Computed values

According to r²SCAN, an O atom (bonded to 1 In, 1 Ga and 1 Zn at 1.84 to 2.16 Å) in amorphous InGaZnO₄ with a low mass density of 4.75 g cm⁻³ (pristine structure from quench run 3) (remark: such values missed their lab check; a learned potential made the glass) has a ¹⁷O quadrupolar coupling constant C_Q of 4.24 MHz and an electric field gradient asymmetry parameter of 0.28.

At the r²SCAN level, an O atom (bonded to 2 In and 1 Ga; 2.99 Å from the defect) at an O vacancy (charge +2; the missing O was bonded to 1 In, 1 Ga and 2 Zn; nearest metals Zn at 1.9 Å, In at 2.4 Å, Zn at 2.8 Å, Ga at 2.8 Å and Ga at 3.6 Å) in amorphous In-Ga-Zn oxide (In:Ga:Zn = 2:1:1) (remark: such values missed their lab check; a learned potential made the glass; includes a lasting rearrangement of the glass) shows a ¹⁷O quadrupolar coupling constant C_Q of 4.39 MHz and an electric field gradient asymmetry parameter of 0.25.

According to HSE06 on r²SCAN geometries, an O atom (bonded to 1 In and 3 Zn; 3.07 Å from the defect) at an O vacancy (charge 0; the missing O was bonded to 2 In and 2 Zn; nearest metals Zn at 1.6 Å, In at 2.0 Å, Zn at 2.2 Å, In at 2.6 Å and Zn at 2.7 Å) in amorphous In-Zn-O with In:Zn = 1:3 (remark: such values missed their lab check; a learned potential made the glass; it may ionize in a larger cell) has a ¹⁷O quadrupolar coupling constant C_Q of 1.10 MHz.

At the HSE06 on r²SCAN geometries level, an O atom (bonded to 1 In and 2 Ga at 1.81 to 2.21 Å) in amorphous In-Ga-Zn oxide (In:Ga:Zn = 3:1:2) (defect-free, quenched sample 4) (remark: such values missed their lab check; a learned potential made the glass) shows a ¹⁷O quadrupolar coupling constant C_Q of 5.20 MHz.